monoclinic ZnN4H8Br2 (C2/m); DFT-r2SCAN; enthalpy of formation -0.42 eV per atom
monoclinic ordered Sn0.75Ge0.25O2 (C2/m), +3% biaxial strain in the (001) plane, other dimensions held; DFT-PBEsol (remark: doubtful: the gap is so narrow that the bands may be inverted); CBM effective mass 0.13 m₀
WMo3S8 (P-6m2); GFN1-xTB (tight binding); orientationally averaged effective hole mass (harmonic average) 1.001 m₀
tetragonal Pt6InAs (P4/mmm); DFT-PBE; density 17.33 g/cm^3; average nearest-neighbour interatomic distance 2.822 Å; a 4.042 Å; lattice constant c 7.976 Å; ⟨dNN⟩ (As site, 12-fold coordination) 2.826 Å